Relaxed structures from a DFT study of these cases:
- interstitial Cl in Pd2Si (P-62m)
- a neutral Pd vacancy in Pd2Si (P-62m); the lowest of the inequivalent Pd sites
- Cl trapped at a vacancy of Pd in Pd2Si (P-62m); the lowest of the inequivalent Pd sites
- a neutral Si vacancy in Pd2Si (P-62m); the lowest of the inequivalent Si sites
- Cl trapped at a vacancy of Si in Pd2Si (P-62m); the lowest of the inequivalent Si sites
- Cl migration by the interstitial mechanism in Pd2Si (P-62m); on the way Cl takes a site of Pd and pushes that atom out

They can include metastable forms, forms that only their symmetry keeps from distorting, and reference structures, such as a clean host or a free molecule. Many lattices were held, and may come from another functional. Learned potentials proposed many of the starting structures, and made any amorphous part.

A supercell (1 Cl, 72 Pd and 36 Si atoms), relaxed in r2SCAN:
109
Lattice="0 -11.2138 0 -9.7114 -5.6069 0 0 0 -14.034" pbc="T T T"
Si -9.697 -13.143 -13.972
Si -3.299 -13.07 -13.968
Pd -1.698 -11.12 -13.999
Pd -5.556 -9.789 -13.997
Si -6.442 -7.429 -13.957
Pd -2.482 -7.125 -14.003
Pd -8.211 -11.114 -13.936
Pd -8.937 -7.158 -13.938
Pd -2.291 -4.157 -13.932
Si -0.011 -3.749 -12.823
Pd -7.744 -13.443 -12.277
Pd -3.919 -11.306 -12.258
Si -6.439 -11.242 -12.271
Si 0 -11.167 -12.272
Pd -1.196 -8.945 -12.256
Pd -4.604 -7.778 -12.253
Pd -0.718 -5.912 -12.257
Pd -7.156 -5.591 -12.274
Si -3.285 -5.632 -12.271
Pd -4.539 -3.4 -12.276
Pd -1.513 -2.04 -12.254
Pd -7.495 -8.886 -12.248
Pd -2.339 -4.134 -10.558
Pd -8.825 -15.366 -10.508
Si -6.475 -14.95 -10.529
Si -9.708 -13.122 -10.479
Si -3.281 -13.068 -10.489
Pd -5.662 -12.713 -10.51
Pd -8.21 -11.172 -10.55
Pd -1.707 -11.146 -10.495
Pd -5.571 -9.774 -10.492
Si -3.242 -9.347 -10.485
Si -6.451 -7.447 -10.483
Pd -8.891 -7.124 -10.547
Pd -2.452 -7.117 -10.49
Pd -4.948 -5.564 -10.505
Si -0.003 -3.736 -10.208
Pd -7.789 -13.401 -8.771
Pd -3.927 -11.291 -8.77
Si -6.492 -11.231 -8.771
Pd -7.658 -8.974 -8.769
Pd -1.202 -8.96 -8.77
Pd -4.6 -7.776 -8.77
Pd -0.717 -5.694 -8.769
Si -9.7 -5.612 -8.771
Pd -7.171 -5.644 -8.771
Si -3.245 -5.583 -8.771
Pd -4.46 -3.372 -8.771
Pd -1.357 -2.148 -8.769
Si -0.003 -3.736 -7.314
Si -9.707 -13.122 -7.061
Si -3.281 -13.068 -7.051
Si -3.242 -9.347 -7.057
Si -6.451 -7.447 -7.058
Pd -2.452 -7.117 -7.05
Pd -8.825 -15.366 -7.034
Si -6.475 -14.95 -7.016
Pd -5.663 -12.713 -7.032
Pd -8.209 -11.174 -6.992
Pd -1.707 -11.146 -7.046
Pd -5.572 -9.774 -7.049
Pd -8.89 -7.122 -6.994
Pd -4.948 -5.564 -7.037
Pd -2.341 -4.134 -6.983
Si -9.71 -16.774 -5.27
Pd -7.743 -13.443 -5.264
Pd -3.92 -11.307 -5.285
Si -6.44 -11.243 -5.27
Pd -7.498 -8.888 -5.294
Pd -1.194 -8.945 -5.286
Pd -4.606 -7.777 -5.289
Pd -0.718 -5.907 -5.285
Pd -7.156 -5.59 -5.267
Si -3.286 -5.631 -5.27
Pd -4.54 -3.4 -5.265
Pd -1.509 -2.043 -5.288
Si -0.01 -3.748 -4.691
Si -9.697 -13.144 -3.573
Si -3.3 -13.07 -3.577
Pd -8.212 -11.114 -3.604
Si -6.442 -7.428 -3.587
Pd -8.936 -7.16 -3.602
Pd -2.291 -4.156 -3.608
Pd -8.825 -15.371 -3.473
Pd -5.661 -12.708 -3.471
Pd -1.698 -11.119 -3.545
Pd -5.556 -9.789 -3.547
Si -3.245 -9.349 -3.487
Pd -2.482 -7.125 -3.541
Pd -4.944 -5.566 -3.474
Si -6.475 -14.949 -3.433
Pd -7.826 -13.33 -1.754
Si -6.504 -11.161 -1.754
Pd -3.923 -11.22 -1.754
Pd -1.258 -8.986 -1.754
Pd -7.326 -8.699 -1.756
Pd -4.555 -7.808 -1.754
Pd -0.649 -6.121 -1.757
Pd -7.208 -5.709 -1.754
Si -3.18 -5.604 -1.754
Pd -4.4 -3.385 -1.754
Pd -1.749 -1.993 -1.757
Si -0.039 -0.054 -1.754
Cl -9.693 -9.343 -1.733
Si -6.475 -14.949 -0.073
Pd -8.826 -15.371 -0.034
Pd -5.661 -12.708 -0.036
Si -3.245 -9.349 -0.02
Pd -4.944 -5.566 -0.033

A supercell (1 Cl, 72 Pd and 36 Si atoms), relaxed in r2SCAN:
109
Lattice="0 -11.2138 0 -9.7114 -5.6069 0 0 0 -14.034" pbc="T T T"
Si -9.696 -13.143 -13.986
Si -3.292 -13.071 -13.984
Pd -1.695 -11.121 -14.011
Pd -5.553 -9.789 -14.008
Si -6.44 -7.431 -13.972
Pd -2.48 -7.127 -14.015
Pd -8.204 -11.113 -13.933
Pd -8.94 -7.157 -13.938
Pd -2.287 -4.164 -13.933
Si -0.009 -3.751 -12.725
Pd -7.747 -13.435 -12.276
Pd -3.915 -11.302 -12.262
Si -6.434 -11.238 -12.274
Si -0.002 -11.17 -12.274
Pd -7.477 -8.877 -12.253
Pd -1.199 -8.949 -12.261
Pd -4.6 -7.78 -12.257
Pd -0.716 -5.932 -12.262
Pd -7.157 -5.607 -12.273
Si -3.279 -5.636 -12.274
Pd -4.519 -3.394 -12.274
Pd -1.528 -2.033 -12.259
Pd -8.211 -11.164 -10.55
Pd -2.325 -4.137 -10.557
Pd -8.823 -15.367 -10.515
Si -9.706 -13.123 -10.477
Si -3.277 -13.068 -10.485
Pd -5.659 -12.712 -10.514
Pd -1.704 -11.146 -10.493
Pd -5.567 -9.775 -10.491
Si -3.24 -9.348 -10.493
Si -6.448 -7.448 -10.48
Pd -8.895 -7.134 -10.547
Pd -2.45 -7.119 -10.489
Pd -4.944 -5.564 -10.51
Si -6.472 -3.736 -10.544
Si 0.001 -3.737 -10.133
Pd -7.787 -13.401 -8.778
Pd -3.923 -11.289 -8.769
Si -6.488 -11.231 -8.773
Pd -7.649 -8.972 -8.761
Pd -1.201 -8.96 -8.77
Pd -4.596 -7.778 -8.77
Pd -0.714 -5.703 -8.759
Si -9.699 -5.61 -8.774
Pd -7.168 -5.645 -8.779
Si -3.242 -5.585 -8.773
Pd -4.455 -3.371 -8.776
Pd -1.36 -2.145 -8.761
Si 0 -3.736 -7.255
Si -9.704 -13.124 -7.056
Si -3.24 -9.348 -7.054
Si -6.447 -7.446 -7.054
Pd -8.82 -15.367 -7.038
Si -3.279 -13.069 -7.046
Pd -5.662 -12.714 -7.037
Pd -8.204 -11.178 -6.993
Pd -1.703 -11.145 -7.042
Pd -5.569 -9.775 -7.044
Pd -8.884 -7.117 -6.998
Pd -2.451 -7.119 -7.046
Pd -4.945 -5.562 -7.041
Pd -2.343 -4.135 -6.983
Si -6.472 -3.736 -7.029
Si -9.703 -16.775 -5.272
Pd -7.74 -13.446 -5.266
Pd -3.918 -11.314 -5.287
Si -6.44 -11.246 -5.273
Pd -7.51 -8.893 -5.296
Pd -1.183 -8.942 -5.287
Pd -4.61 -7.772 -5.29
Pd -0.716 -5.892 -5.287
Pd -7.151 -5.588 -5.269
Si -3.285 -5.628 -5.272
Pd -4.542 -3.4 -5.267
Pd -1.488 -2.052 -5.293
Si -0.007 -3.749 -4.606
Si -9.693 -13.146 -3.581
Si -3.299 -13.071 -3.589
Pd -8.213 -11.116 -3.6
Pd -1.696 -11.117 -3.554
Pd -5.553 -9.79 -3.555
Si -6.439 -7.426 -3.596
Pd -8.931 -7.163 -3.599
Pd -2.288 -4.152 -3.606
Pd -8.82 -15.374 -3.475
Pd -5.662 -12.709 -3.474
Si -3.243 -9.349 -3.486
Pd -2.482 -7.127 -3.547
Pd -4.941 -5.562 -3.477
Si -6.472 -14.949 -3.429
Pd -7.824 -13.331 -1.754
Si -6.502 -11.163 -1.756
Pd -3.922 -11.226 -1.76
Pd -1.247 -8.984 -1.76
Pd -7.327 -8.704 -1.777
Pd -4.56 -7.802 -1.76
Pd -0.648 -6.117 -1.776
Pd -7.204 -5.711 -1.754
Si -3.179 -5.603 -1.756
Pd -4.397 -3.384 -1.755
Pd -1.742 -1.995 -1.781
Si -0.034 -0.054 -1.758
Cl -9.69 -9.343 -1.598
Si -6.472 -14.949 -0.063
Pd -8.821 -15.372 -0.032
Pd -5.657 -12.71 -0.035
Si -3.242 -9.351 -0.025
Pd -4.943 -5.564 -0.031

A supercell (1 Cl, 72 Pd and 36 Si atoms), relaxed in r2SCAN:
109
Lattice="0 -11.2138 0 -9.7114 -5.6069 0 0 0 -14.034" pbc="T T T"
Pd -8.928 -15.338 -13.972
Pd -8.122 -11.133 -13.975
Si -0.003 -7.434 -13.964
Pd -2.366 -7.119 -14.009
Si -6.617 -4.219 -13.986
Cl -6.029 -13.367 -13.93
Pd -1.383 -9.107 -12.267
Pd -4.576 -7.827 -12.281
Si -3.257 -5.625 -12.279
Pd -0.69 -5.604 -12.279
Pd -0.624 -2.624 -12.285
Pd -3.111 -1.882 -12.345
Si -0.046 -0.129 -12.261
Si -6.426 -10.992 -12.19
Pd -3.933 -10.62 -12.248
Pd -7.504 -8.777 -12.246
Pd -7.168 -5.692 -12.197
Pd -4.913 -3.78 -12.238
Pd -8.039 -13.251 -12.143
Pd -8.906 -15.348 -10.558
Pd -5.588 -12.687 -10.561
Pd -1.747 -11.3 -10.499
Pd -8.178 -11.111 -10.496
Si -0.034 -7.438 -10.48
Pd -2.387 -7.077 -10.544
Pd -2.43 -4.084 -10.518
Si -6.539 -14.971 -10.439
Si -3.2 -9.311 -10.388
Pd -8.818 -7.037 -10.381
Pd -4.943 -5.721 -10.412
Pd -5.636 -9.675 -10.346
Si -6.482 -7.476 -10.329
Si 0.001 -3.737 -10.308
Si -3.277 -13.103 -9.962
Pd -7.787 -13.403 -8.811
Pd -1.269 -8.991 -8.778
Pd -0.695 -5.621 -8.769
Pd -4.649 -3.487 -8.758
Si -6.502 -11.239 -8.749
Si -0.001 -11.155 -8.745
Pd -3.946 -11.145 -8.714
Pd -7.77 -9 -8.676
Pd -4.41 -7.85 -8.675
Si -3.215 -5.629 -8.749
Pd -7.164 -5.467 -8.714
Pd -1.197 -2.234 -8.71
Pd -8.894 -15.301 -6.987
Si -9.697 -13.063 -6.989
Si -3.25 -13.078 -6.987
Pd -5.626 -12.723 -7.042
Pd -8.185 -11.221 -7.001
Pd -1.724 -11.218 -7.031
Pd -5.611 -9.745 -6.994
Si -9.703 -9.328 -6.963
Si -3.222 -9.331 -6.967
Si -6.455 -7.473 -6.99
Pd -2.335 -7.074 -6.989
Pd -8.829 -7.044 -6.994
Pd -4.936 -5.629 -6.989
Pd -2.404 -4.103 -7.036
Si -6.492 -3.754 -6.955
Pd -7.726 -13.418 -5.269
Pd -3.927 -11.267 -5.267
Si -6.443 -11.239 -5.282
Si -0.034 -11.207 -5.274
Pd -7.696 -8.975 -5.304
Pd -1.327 -9.05 -5.258
Pd -4.451 -7.845 -5.287
Si -3.227 -5.582 -5.273
Pd -0.692 -5.566 -5.304
Pd -7.15 -5.526 -5.278
Pd -4.521 -3.401 -5.251
Pd -1.268 -2.201 -5.283
Si -9.668 -9.299 -3.676
Si -0.005 -7.447 -3.653
Pd -8.887 -15.314 -3.57
Pd -8.199 -11.159 -3.612
Pd -5.601 -9.735 -3.568
Si -3.205 -9.348 -3.564
Si -6.445 -7.49 -3.614
Pd -2.338 -7.077 -3.558
Pd -8.796 -7.033 -3.585
Pd -4.926 -5.67 -3.553
Si -6.478 -3.748 -3.562
Si -3.29 -13.105 -3.54
Pd -5.665 -12.715 -3.464
Pd -1.733 -11.268 -3.484
Pd -2.323 -4.122 -3.531
Pd -7.157 -5.474 -1.863
Pd -4.491 -3.522 -1.884
Si -9.69 -16.773 -1.796
Pd -8.092 -13.262 -1.838
Si -6.565 -11.157 -1.834
Pd -3.986 -11.188 -1.773
Pd -7.747 -8.971 -1.84
Pd -1.282 -9.016 -1.776
Pd -4.394 -7.915 -1.818
Si -3.152 -5.665 -1.797
Pd -1.015 -2.312 -1.83
Pd -0.639 -5.67 -1.736
Si -3.104 -1.934 -0.727
Si -9.651 -9.376 -0.17
Pd -1.717 -11.309 -0.051
Pd -5.659 -9.775 -0.111
Si -3.213 -9.365 -0.117
Si -6.44 -7.532 -0.112
Pd -8.757 -7.012 -0.099
Pd -4.877 -5.756 -0.117
Pd -2.387 -4.121 -0.028

A supercell (1 Cl, 72 Pd and 36 Si atoms), relaxed in r2SCAN:
109
Lattice="0 -11.2138 0 -9.7114 -5.6069 0 0 0 -14.034" pbc="T T T"
Pd -8.848 -15.361 -14.023
Si -9.7 -13.08 -14.006
Pd -8.154 -11.18 -13.998
Pd -2.378 -7.101 -13.978
Cl -5.478 -12.703 -13.383
Pd -1.265 -9.066 -12.282
Pd -7.633 -8.851 -12.263
Pd -4.683 -7.737 -12.274
Pd -7.152 -5.764 -12.285
Si -3.326 -5.542 -12.293
Pd -0.723 -5.546 -12.29
Pd -5.199 -3.72 -12.344
Pd -0.741 -2.562 -12.27
Pd -3.237 -1.881 -12.255
Si -0.014 -0.089 -12.276
Pd -8.016 -13.32 -12.197
Si -6.463 -11.007 -12.218
Pd -3.843 -10.477 -12.221
Si -0.047 -7.467 -10.557
Pd -2.41 -7.069 -10.589
Pd -8.868 -15.381 -10.54
Pd -1.733 -11.288 -10.489
Pd -8.191 -11.154 -10.528
Pd -2.448 -4.073 -10.51
Si -6.544 -14.955 -10.356
Pd -5.607 -12.668 -10.421
Pd -5.672 -9.678 -10.384
Si -6.475 -7.445 -10.413
Pd -8.814 -7.051 -10.412
Pd -4.946 -5.633 -10.441
Si -0.006 -3.755 -10.36
Si -3.197 -9.287 -10.322
Si -3.249 -13.082 -9.884
Pd -7.859 -13.385 -8.796
Pd -1.236 -8.969 -8.791
Pd -0.695 -5.655 -8.79
Si -3.218 -5.639 -8.759
Si -9.698 -16.796 -8.741
Si -6.542 -11.197 -8.732
Pd -3.95 -11.087 -8.71
Pd -7.815 -9.018 -8.681
Pd -4.456 -7.823 -8.71
Pd -7.16 -5.545 -8.703
Pd -4.622 -3.486 -8.716
Pd -1.159 -2.254 -8.702
Pd -5.632 -12.705 -7.051
Pd -8.881 -15.321 -7.002
Si -3.25 -13.082 -6.993
Pd -8.203 -11.246 -6.983
Pd -1.724 -11.208 -7.033
Pd -5.634 -9.724 -6.979
Si -3.233 -9.325 -6.959
Si -6.475 -7.47 -6.96
Si -0.002 -7.476 -6.973
Pd -8.837 -7.064 -6.951
Pd -2.355 -7.084 -6.992
Pd -4.939 -5.636 -6.974
Pd -2.39 -4.125 -7.038
Si -6.491 -3.748 -6.969
Si -9.706 -9.349 -6.947
Pd -7.715 -13.454 -5.256
Si -6.461 -11.259 -5.267
Pd -3.932 -11.234 -5.271
Si -0.034 -11.184 -5.267
Pd -7.753 -9.048 -5.279
Pd -1.274 -9.023 -5.256
Pd -4.454 -7.842 -5.264
Si -3.223 -5.582 -5.264
Pd -0.697 -5.576 -5.271
Pd -7.16 -5.517 -5.262
Pd -4.514 -3.394 -5.266
Pd -1.316 -2.204 -5.284
Si -3.265 -13.088 -3.594
Pd -5.636 -9.732 -3.562
Si -9.687 -9.365 -3.641
Si -3.221 -9.334 -3.589
Si -6.473 -7.496 -3.645
Pd -8.847 -7.077 -3.635
Pd -8.857 -15.332 -3.498
Si -9.703 -13.096 -3.532
Pd -5.616 -12.698 -3.466
Pd -8.198 -11.253 -3.54
Pd -1.724 -11.242 -3.489
Pd -2.336 -7.083 -3.543
Pd -4.934 -5.653 -3.549
Pd -2.379 -4.117 -3.498
Si -6.471 -3.744 -3.544
Pd -7.175 -5.756 -1.862
Si -6.537 -11.169 -1.788
Pd -3.969 -11.084 -1.795
Pd -7.818 -9.009 -1.835
Pd -4.397 -7.903 -1.827
Si -3.178 -5.668 -1.785
Si -9.702 -5.603 -1.783
Pd -4.619 -3.503 -1.809
Pd -1.024 -2.334 -1.836
Pd -7.736 -13.396 -1.704
Pd -1.251 -9.002 -1.747
Pd -0.666 -5.663 -1.728
Si -3.112 -1.906 -0.817
Si -6.549 -3.968 -0.337
Pd -5.675 -9.688 -0.095
Si -9.68 -9.387 -0.102
Si -3.209 -9.33 -0.142
Si -6.491 -7.473 -0.068
Pd -8.828 -7.046 -0.075
Pd -4.907 -5.712 -0.137
Pd -1.752 -11.314 -0.027
Pd -2.432 -4.08 -0.038

A supercell (1 Cl, 72 Pd and 36 Si atoms), relaxed in r2SCAN:
109
Lattice="0 -11.2138 0 -9.7114 -5.6069 0 0 0 -14.034" pbc="T T T"
Pd -5.503 -12.665 -13.998
Pd -8.076 -11.383 -13.954
Pd -5.633 -9.76 -13.969
Si -3.262 -9.359 -13.958
Pd -2.362 -7.053 -13.976
Si -6.449 -3.771 -14.03
Pd -1.682 -11.243 -13.921
Si -6.496 -7.497 -13.862
Pd -8.84 -6.996 -13.928
Pd -2.59 -4.161 -13.899
Si -3.236 -13.072 -13.689
Si -9.643 -13.178 -13.451
Si -9.706 -16.796 -12.23
Pd -7.55 -13.569 -12.231
Si -6.4 -11.219 -12.218
Pd -3.912 -11.134 -12.189
Pd -1.372 -9.052 -12.208
Pd -7.668 -8.981 -12.188
Pd -4.511 -7.84 -12.233
Si -3.378 -5.652 -12.198
Pd -7.15 -5.529 -12.235
Pd -4.71 -3.484 -12.211
Pd -1.319 -2.187 -12.164
Pd -0.744 -5.582 -12.145
Pd -8.181 -11.248 -10.565
Si -9.705 -9.32 -10.635
Pd -8.873 -15.324 -10.487
Si -3.227 -13.068 -10.48
Pd -5.591 -12.692 -10.457
Si -6.5 -7.504 -10.503
Pd -8.842 -7.066 -10.531
Pd -2.395 -7.094 -10.464
Pd -2.446 -4.114 -10.528
Pd -1.704 -11.207 -10.447
Pd -5.619 -9.734 -10.439
Si -3.246 -9.345 -10.403
Si -0.018 -7.478 -10.422
Pd -4.996 -5.656 -10.432
Si -6.482 -3.753 -10.394
Pd -7.776 -13.401 -8.762
Si -6.535 -11.214 -8.765
Pd -3.931 -11.213 -8.755
Pd -7.815 -9.026 -8.776
Pd -1.257 -9.001 -8.755
Si -9.686 -5.637 -8.753
Si -3.228 -5.58 -8.76
Pd -0.677 -5.517 -8.803
Pd -4.516 -3.416 -8.755
Pd -1.218 -2.261 -8.787
Pd -4.516 -7.819 -8.738
Pd -7.198 -5.621 -8.729
Si -3.252 -13.07 -7.115
Pd -5.617 -12.694 -7.062
Pd -1.7 -11.216 -7.084
Pd -5.622 -9.746 -7.067
Si -3.248 -9.346 -7.117
Si -6.472 -7.478 -7.084
Si -0.012 -7.46 -7.118
Pd -2.379 -7.078 -7.066
Si -6.472 -3.746 -7.098
Si -0.009 -3.727 -7.09
Pd -8.877 -15.309 -7.017
Pd -8.197 -11.215 -6.973
Pd -8.856 -7.093 -6.962
Pd -4.961 -5.622 -7.034
Pd -2.405 -4.108 -7.01
Pd -0.745 -5.641 -5.356
Pd -7.59 -13.502 -5.282
Si -6.416 -11.221 -5.293
Pd -3.894 -11.213 -5.336
Si -0.012 -11.157 -5.282
Pd -1.407 -9.052 -5.316
Pd -7.572 -8.937 -5.296
Pd -4.487 -7.828 -5.309
Si -3.275 -5.624 -5.285
Pd -7.162 -5.484 -5.263
Pd -4.612 -3.439 -5.279
Pd -1.411 -2.124 -5.324
Si -9.689 -9.305 -4.245
Si -9.671 -13.115 -4.104
Si -3.301 -13.088 -3.715
Si -6.44 -7.43 -3.669
Pd -8.21 -11.168 -3.583
Pd -1.698 -11.235 -3.573
Pd -5.565 -9.758 -3.584
Si -3.232 -9.33 -3.557
Pd -8.887 -7.09 -3.615
Pd -2.345 -4.127 -3.571
Pd -8.927 -15.273 -3.488
Pd -5.575 -12.637 -3.537
Pd -2.33 -7.04 -3.508
Pd -4.927 -5.652 -3.529
Si -6.459 -3.769 -3.533
Pd -7.36 -13.63 -1.757
Si -6.442 -11.183 -1.763
Si -0.074 -11.226 -1.756
Pd -7.281 -8.648 -1.815
Pd -0.135 -6.982 -1.784
Pd -7.209 -5.598 -1.825
Si -3.26 -5.594 -1.767
Pd -4.615 -3.472 -1.803
Pd -3.908 -11.056 -1.738
Pd -1.629 -9.21 -1.723
Pd -4.39 -7.882 -1.744
Pd -2.04 -2.02 -1.736
Cl -9.663 -8.948 -1.243
Si -0.604 -5.211 -0.432
Pd -8.891 -15.314 -0.028
Pd -5.001 -5.687 -0.021

A supercell (1 Cl, 71 Pd and 36 Si atoms), relaxed in r2SCAN:
108
Lattice="0 -11.2138 0 -9.7114 -5.6069 0 0 0 -14.034" pbc="T T T"
Si -9.671 -13.142 -13.969
Pd -8.203 -11.142 -13.96
Pd -5.562 -9.768 -13.989
Si -6.482 -7.484 -13.983
Pd -8.956 -7.199 -13.99
Pd -2.371 -4.111 -13.952
Si -0.056 -3.711 -13.123
Pd -7.747 -13.43 -12.274
Pd -3.919 -11.334 -12.273
Si -6.449 -11.245 -12.272
Si -0.024 -11.191 -12.285
Pd -1.22 -8.941 -12.281
Pd -4.491 -7.827 -12.276
Pd -0.722 -5.817 -12.256
Pd -7.171 -5.682 -12.265
Si -3.255 -5.652 -12.288
Pd -4.622 -3.433 -12.267
Pd -1.526 -2.035 -12.274
Pd -7.572 -8.927 -12.244
Pd -2.378 -4.117 -10.568
Pd -8.83 -15.369 -10.536
Si -9.706 -13.114 -10.492
Si -3.284 -13.06 -10.487
Pd -5.667 -12.712 -10.493
Pd -8.209 -11.182 -10.534
Pd -1.718 -11.142 -10.497
Pd -5.583 -9.763 -10.515
Si -3.245 -9.331 -10.496
Si -6.473 -7.467 -10.495
Pd -8.915 -7.125 -10.536
Pd -2.417 -7.102 -10.476
Pd -4.951 -5.609 -10.521
Si -6.474 -3.753 -10.525
Si -0.024 -3.744 -10.334
Pd -7.817 -13.404 -8.77
Pd -3.935 -11.26 -8.77
Si -6.496 -11.214 -8.77
Pd -7.684 -8.977 -8.77
Pd -1.187 -8.963 -8.771
Pd -4.569 -7.801 -8.77
Si -9.707 -5.606 -8.77
Pd -7.177 -5.642 -8.77
Si -3.253 -5.574 -8.77
Pd -0.718 -5.625 -8.77
Pd -4.501 -3.402 -8.77
Pd -1.361 -2.162 -8.77
Si -0.024 -3.744 -7.206
Si -3.284 -13.06 -7.053
Pd -2.417 -7.102 -7.064
Pd -8.83 -15.369 -7.004
Si -9.706 -13.114 -7.049
Pd -5.667 -12.712 -7.047
Pd -8.209 -11.182 -7.007
Pd -1.718 -11.142 -7.043
Pd -5.583 -9.762 -7.026
Si -3.245 -9.331 -7.044
Si -6.473 -7.467 -7.045
Pd -8.915 -7.125 -7.004
Pd -4.951 -5.61 -7.019
Pd -2.378 -4.117 -6.971
Si -6.474 -3.753 -7.016
Pd -7.746 -13.43 -5.266
Pd -3.919 -11.333 -5.268
Si -6.448 -11.245 -5.268
Si -0.024 -11.19 -5.255
Pd -7.572 -8.927 -5.297
Pd -1.22 -8.941 -5.259
Pd -4.49 -7.827 -5.264
Pd -0.721 -5.818 -5.284
Pd -7.171 -5.681 -5.275
Si -3.255 -5.653 -5.253
Pd -4.622 -3.433 -5.273
Pd -1.526 -2.035 -5.266
Si -0.056 -3.712 -4.417
Si -9.671 -13.142 -3.57
Pd -8.203 -11.143 -3.581
Pd -5.562 -9.768 -3.552
Si -6.483 -7.484 -3.558
Pd -8.956 -7.199 -3.551
Pd -2.371 -4.111 -3.589
Pd -8.793 -15.401 -3.508
Si -3.282 -13.038 -3.486
Pd -5.667 -12.709 -3.463
Pd -1.711 -11.095 -3.49
Si -3.221 -9.285 -3.45
Pd -4.965 -5.627 -3.499
Si -6.459 -3.762 -3.486
Pd -2.363 -7.049 -3.426
Pd -7.838 -13.364 -1.753
Si -6.491 -11.157 -1.753
Pd -3.943 -11.2 -1.753
Pd -1.066 -8.882 -1.753
Pd -7.437 -8.779 -1.753
Pd -4.472 -7.843 -1.753
Pd -7.202 -5.785 -1.753
Si -9.709 -5.683 -1.753
Si -3.262 -5.558 -1.753
Cl -0.141 -4.768 -1.752
Pd -4.491 -3.412 -1.753
Pd -1.58 -2.058 -1.754
Si -3.22 -9.285 -0.056
Pd -2.363 -7.049 -0.08
Pd -8.793 -15.401 0.001
Si -3.283 -13.038 -0.021
Pd -5.667 -12.71 -0.044
Pd -1.711 -11.095 -0.016
Pd -4.965 -5.626 -0.007
Si -6.46 -3.762 -0.02

A supercell (1 Cl, 72 Pd and 35 Si atoms), relaxed in r2SCAN:
108
Lattice="0 -11.2138 0 -9.7114 -5.6069 0 0 0 -14.034" pbc="T T T"
Cl 0.001 -3.732 -14.028
Pd -7.739 -13.426 -12.267
Si -6.45 -11.197 -12.266
Pd -3.917 -11.214 -12.264
Si -0.027 -11.197 -12.263
Pd -1.269 -8.988 -12.262
Pd -4.527 -7.822 -12.259
Pd -7.165 -5.591 -12.261
Si -3.24 -5.639 -12.265
Pd -4.523 -3.411 -12.262
Pd -7.51 -8.847 -12.21
Pd -0.671 -5.889 -12.215
Pd -1.521 -2.086 -12.21
Pd -8.851 -15.341 -10.521
Si -6.474 -14.95 -10.548
Si -9.708 -13.09 -10.471
Si -3.249 -13.083 -10.477
Pd -5.625 -12.699 -10.524
Pd -8.184 -11.173 -10.538
Pd -1.716 -11.165 -10.471
Pd -5.58 -9.753 -10.465
Si -3.239 -9.343 -10.485
Si -6.471 -7.464 -10.463
Pd -8.892 -7.106 -10.536
Pd -2.425 -7.112 -10.466
Pd -4.949 -5.599 -10.517
Pd -2.347 -4.15 -10.538
Si 0 -3.738 -10.457
Pd -7.766 -13.41 -8.784
Si -6.482 -11.228 -8.762
Pd -7.742 -8.999 -8.756
Si -9.7 -5.605 -8.763
Pd -7.168 -5.62 -8.781
Si -3.244 -5.591 -8.759
Pd -0.686 -5.623 -8.756
Pd -4.485 -3.386 -8.781
Pd -1.291 -2.199 -8.766
Pd -3.926 -11.268 -8.745
Pd -1.226 -8.978 -8.747
Pd -4.564 -7.785 -8.743
Pd -8.831 -15.342 -7.017
Si -6.478 -14.95 -7.017
Si -3.241 -13.077 -7.016
Pd -5.64 -12.72 -7.017
Pd -8.19 -11.216 -7.018
Pd -1.705 -11.196 -7.017
Pd -5.612 -9.746 -7.017
Si -9.706 -9.345 -7.016
Si -3.242 -9.348 -7.016
Si -6.473 -7.474 -7.017
Si -0.005 -7.483 -7.017
Pd -8.861 -7.093 -7.017
Pd -2.402 -7.095 -7.017
Pd -4.96 -5.575 -7.017
Pd -2.37 -4.119 -7.018
Pd -7.767 -13.41 -5.251
Pd -3.926 -11.268 -5.29
Si -6.482 -11.228 -5.272
Pd -7.742 -9 -5.278
Pd -1.226 -8.977 -5.287
Pd -4.564 -7.785 -5.291
Si -9.7 -5.605 -5.271
Pd -7.168 -5.621 -5.253
Si -3.243 -5.59 -5.275
Pd -0.686 -5.622 -5.278
Pd -4.484 -3.385 -5.253
Pd -1.291 -2.199 -5.268
Si -9.708 -13.09 -3.563
Si -3.249 -13.083 -3.556
Pd -1.716 -11.165 -3.563
Pd -5.58 -9.753 -3.569
Si -6.471 -7.465 -3.571
Pd -2.425 -7.112 -3.568
Si 0 -3.739 -3.569
Pd -8.85 -15.341 -3.514
Si -6.474 -14.95 -3.486
Pd -5.625 -12.7 -3.512
Pd -8.184 -11.175 -3.496
Si -3.239 -9.343 -3.548
Pd -8.891 -7.106 -3.498
Pd -4.95 -5.599 -3.518
Pd -2.348 -4.15 -3.495
Pd -7.737 -13.428 -1.767
Si -6.449 -11.199 -1.769
Pd -3.917 -11.215 -1.771
Si -0.027 -11.197 -1.772
Pd -1.268 -8.987 -1.773
Pd -7.513 -8.85 -1.825
Pd -4.529 -7.821 -1.776
Pd -0.673 -5.887 -1.819
Pd -7.164 -5.592 -1.773
Si -3.241 -5.639 -1.769
Pd -4.525 -3.411 -1.772
Pd -1.518 -2.089 -1.826
Pd -8.855 -15.339 0
Si -9.708 -13.098 -0.001
Si -3.244 -13.078 -0.001
Pd -5.611 -12.7 0.001
Pd -8.121 -11.226 -0.001
Pd -1.705 -11.17 -0.001
Pd -5.587 -9.759 -0.001
Si -3.24 -9.348 0.001
Si -6.469 -7.47 -0.002
Pd -2.427 -7.11 -0.001
Pd -8.88 -7.023 0
Pd -4.954 -5.614 0
Pd -2.431 -4.18 -0.001
Si -6.474 -3.738 0.001
